Computed values

Calculations on V₂OH₂F₂ (C2/c, no. 15) (applied [010]–[001] shear of +2.4%) with PBEsol yield a largest spin moment on one atom of 1.484 μB, an energy relative to the unstrained cell of 1.110 meV/atom and a shear stress of 1.387 GPa.
With MACE-MPA-0 (machine-learned potential), we obtain for Sn₈GaN₄ (I4/m, no. 87) a volume of 21.4 Å³ per atom.
With LDA+U, we obtain for CoFCl (P2₁/m, no. 11) (parallel spins) a magnetic moment of 1.00 μB per atom.
Calculations on La2NiO4 (I4/mmm) (+4.5% uniaxial strain along [001]) with r²SCAN (remark: not the ground state) yield a lattice constant a of 3.829 Å, a lattice constant c of 13.05 Å, a density of 6.952 g/cm³, a mean distance to the nearest neighbour of 2.176 Å, a shortest distance from Ni to its first shell of neighbours of 1.915 Å and a longest distance from Ni to its first shell of neighbours of 1.915 Å. Experimentally, unstrained La2NiO4 (Fmmm) has a density of 7.02 g/cm³ (powder, 298 K, from literature cell parameters, X-ray density). Experimentally, unstrained La2NiO4 (K2MgF4 type, I4/mmm) has a = 3.855, c = 12.652 Å.
With PET-OMAD-S (machine-learned potential), we obtain for In3BN2P2 (P3m1) (-3.6% biaxial strain in the (0001) plane) a volume of 16.0 Å³ per atom.
Calculations on C₄H₇BrINTe₂ (Cc, no. 9) (+2% [001] uniaxial strain) with HSE06 yield a volume of 18.8 Å³ per atom.
Calculations on YNbN₂ (P3m1, no. 156) (P3m1 ordering, 25% unlike pairs) with r²SCAN yield a computed band gap of 0.00 eV.
With MS-B86bl, we obtain for HgGaC₄N₄S₄ (I4̄, no. 82) a density of states within about 0.4 eV of the Fermi level of 0.196 states/eV per atom.